An In atom (with a share of the trapped electrons; neighbours O at 2.06, 2.18 and 2.20 Å; nearest metal In at 2.79 Å; 2.01 Å from the defect) at an O vacancy (charge 0; the missing O was bonded to 4 In; nearest metals In at 2.0 Å, In at 2.1 Å, In at 2.5 Å, In at 2.7 Å and Ga at 3.4 Å) in amorphous In-Ga-Zn oxide (In:Ga:Zn = 4:1:1) was studied in r2SCAN meta-GGA (remark: such values missed their lab check, which had only other elements; a learned potential made the glass), where its ¹¹⁵In quadrupolar coupling constant C_Q equals -333 MHz and its η (EFG) equals 0.43.
An In atom (bonded to 6 O at 2.16 to 2.29 Å) in amorphous In-Ga-Zn-O (In:Ga:Zn = 2:3:1) (defect-free, quenched sample 4) was studied in HSE06 on r2SCAN geometries (remark: such values missed their lab check, which had only other elements; a learned potential made the glass), where its ¹¹⁵In quadrupolar coupling constant C_Q equals -123 MHz.
An In atom (bonded to 6 O at 2.00 to 2.31 Å) in amorphous InGaO_x (In/Ga = 1/1) (defect-free, quenched sample 8) was studied in HSE06 on r2SCAN geometries (remark: such values missed their lab check, which had only other elements; a learned potential made the glass), where its ¹¹⁵In quadrupolar coupling constant C_Q equals -311 MHz.
An In atom (bonded to 5 O; 2.62 Å from the defect) at interstitial H (charge +1; as a hydroxyl; nearest metals Zn at 2.4 Å, In at 2.6 Å, In at 2.7 Å, In at 2.8 Å and In at 3.4 Å) in amorphous In-Ga-Zn-O (In:Ga:Zn = 3:1:1) was studied in HSE06 on r2SCAN geometries (remark: such values missed their lab check, which had only other elements; a learned potential made the glass), where its ¹¹⁵In quadrupolar coupling constant C_Q equals -288 MHz.
Within r2SCAN meta-GGA, an In atom (bonded to 5 O at 2.06 to 2.21 Å) in amorphous In2O3 (defect-free, quenched sample 7) (remark: such values missed their lab check, which had only other elements; a learned potential made the glass) is found to have a ¹¹⁵In quadrupolar coupling constant C_Q of -188 MHz and a η (EFG) of 0.55.
Within HSE06 on r2SCAN geometries, an In atom (bonded to 6 O; 3.75 Å from the defect) at an O vacancy holding one H (charge -1; as H on metal; the missing O was bonded to 3 In; nearest metals In at 1.7 Å, In at 1.9 Å, In at 2.3 Å, Zn at 3.0 Å and In at 3.8 Å) in amorphous InZnO_x (In/Zn = 5/1) (remark: such values missed their lab check, which had only other elements; a learned potential made the glass; it may ionize in a larger cell; metals trap two of the electrons, and in HSE06 such forms are almost never as stable as charge +1) is found to have a ¹¹⁵In quadrupolar coupling constant C_Q of 213 MHz.
An In atom (bonded to 6 O at 2.09 to 2.35 Å) in amorphous In-Ga-Zn oxide (In:Ga:Zn = 5:1:6) (defect-free, quenched sample 5) was studied in r2SCAN meta-GGA (remark: such values missed their lab check, which had only other elements; a learned potential made the glass), where its ¹¹⁵In quadrupolar coupling constant C_Q equals -163 MHz and its η (EFG) equals 0.63.
Within LAK on r2SCAN geometries, an In atom (bonded to 5 O; 2.91 Å from the defect) at interstitial H (charge +1; as a hydroxyl; nearest metals Ga at 2.5 Å, In at 2.5 Å, Ga at 2.8 Å, Zn at 2.9 Å and In at 2.9 Å) in amorphous In-Ga-Zn-O (In:Ga:Zn = 2:1:3) (remark: such values missed their lab check, which had only other elements; a learned potential made the glass; the sign means little, as η is near 1) is found to have a ¹¹⁵In quadrupolar coupling constant C_Q of 278 MHz.
Within HSE06 on r2SCAN geometries, an In atom (bonded to 5 O; 3.71 Å from the defect) at interstitial H (charge -1; as H on metal; nearest metals In at 1.8 Å, In at 2.1 Å, In at 2.8 Å, In at 2.9 Å and In at 3.5 Å) in amorphous InGaO_x (In/Ga = 3/1) (remark: such values missed their lab check, which had only other elements; a learned potential made the glass; usually not the lowest form at this charge) is found to have a ¹¹⁵In quadrupolar coupling constant C_Q of -120 MHz.
An In atom (bonded to 5 O; 2.90 Å from the defect) at interstitial H (charge -1; as a hydroxyl; nearest metals Zn at 2.5 Å, In at 2.6 Å, In at 2.6 Å, Zn at 2.7 Å and In at 2.9 Å) in amorphous InZnO_x (In/Zn = 2/1) was studied in HSE06 on r2SCAN geometries (remark: such values missed their lab check, which had only other elements; a learned potential made the glass; it may ionize in a larger cell; metals trap two of the electrons, and in HSE06 such forms are almost never as stable as charge +1; includes a lasting rearrangement of the glass), where its ¹¹⁵In quadrupolar coupling constant C_Q equals 68 MHz.
Within r2SCAN meta-GGA, an In atom (bonded to 6 O; to 5 O without the defect; 3.83 Å from the defect) at an O vacancy (charge +2; the missing O was bonded to 2 In and 1 Ga; nearest metals Ga at 2.1 Å, In at 2.4 Å, In at 2.4 Å, Zn at 2.9 Å and In at 3.5 Å) in amorphous In-Ga-Zn-O (In:Ga:Zn = 10:1:1) (remark: such values missed their lab check, which had only other elements; a learned potential made the glass) is found to have a ¹¹⁵In quadrupolar coupling constant C_Q of 300 MHz and a η (EFG) of 0.74.
Within HSE06 on r2SCAN geometries, an In atom (bonded to 5 O at 2.05 to 2.54 Å) in amorphous In-Ga-Zn oxide (In:Ga:Zn = 1:2:1) (defect-free, quenched sample 7) (remark: such values missed their lab check, which had only other elements; a learned potential made the glass) is found to have a ¹¹⁵In quadrupolar coupling constant C_Q of -350 MHz.
Within HSE06 on r2SCAN geometries, an In atom (bonded to 6 O; to 5 O without the defect; 2.99 Å from the defect) at an O vacancy (charge +2; the missing O was bonded to 4 In; nearest metals In at 2.2 Å, In at 2.4 Å, In at 2.5 Å, In at 2.5 Å and In at 3.0 Å) in amorphous In-Ga-Zn-O (In:Ga:Zn = 3:2:1) (remark: such values missed their lab check, which had only other elements; a learned potential made the glass) is found to have a ¹¹⁵In quadrupolar coupling constant C_Q of 242 MHz.
Within r2SCAN meta-GGA, an In atom (bonded to 6 O at 2.12 to 2.42 Å) in amorphous InZnO_x (In/Zn = 1/1) (defect-free, quenched sample 5) (remark: such values missed their lab check, which had only other elements; a learned potential made the glass) is found to have a ¹¹⁵In quadrupolar coupling constant C_Q of -59 MHz and a η (EFG) of 0.86.
Within LAK on r2SCAN geometries, an In atom (bonded to 6 O; 3.89 Å from the defect) at an O vacancy with one H 2.2 Å away (charge -1; as H on metal; the missing O was bonded to 2 Ga and 1 Zn; the metals nearest to the vacant site are Ga at 1.6 Å, Ga at 1.6 Å, Zn at 2.1 Å, Ga at 3.2 Å and Zn at 3.4 Å) in InGaZnO4 quenched into the amorphous state at 3 K ps⁻¹ (remark: such values missed their lab check, which had only other elements; a learned potential made the glass; metals trap two of the electrons, and in HSE06 such forms are almost never as stable as charge +1) is found to have a ¹¹⁵In quadrupolar coupling constant C_Q of -190 MHz.
Within HSE06 on r2SCAN geometries, an In atom (bonded to 6 O; 3.91 Å from the defect) at interstitial H (charge +1; as a hydroxyl; nearest metals In at 2.5 Å, In at 2.6 Å, Ga at 2.6 Å, In at 3.0 Å and In at 3.3 Å) in amorphous In-Ga oxide (In:Ga = 2:1) (remark: such values missed their lab check, which had only other elements; a learned potential made the glass) is found to have a ¹¹⁵In quadrupolar coupling constant C_Q of 405 MHz.
Within r2SCAN meta-GGA, an In atom (bonded to 5 O; 3.79 Å from the defect) at interstitial H (charge -1; as a hydroxyl; nearest metals Zn at 2.4 Å, Zn at 2.6 Å, Zn at 2.7 Å, Zn at 2.9 Å and Zn at 3.0 Å) in amorphous InZnO_x (In/Zn = 1/5) (remark: such values missed their lab check, which had only other elements; a learned potential made the glass; it may ionize in a larger cell; metals trap two of the electrons, and in HSE06 such forms are almost never as stable as charge +1) is found to have a ¹¹⁵In quadrupolar coupling constant C_Q of 254 MHz and a η (EFG) of 0.52.
An In atom (bonded to 6 O; 3.23 Å from the defect) at interstitial H (charge -1; as a hydroxyl; nearest metals Ga at 2.4 Å, Ga at 2.5 Å, Ga at 2.7 Å, Ga at 2.8 Å and In at 3.2 Å) in amorphous InGaO_x (In/Ga = 1/2) was studied in HSE06 on r2SCAN geometries (remark: such values missed their lab check, which had only other elements; a learned potential made the glass; it may ionize in a larger cell; metals trap two of the electrons, and in HSE06 such forms are almost never as stable as charge +1), where its ¹¹⁵In quadrupolar coupling constant C_Q equals 152 MHz.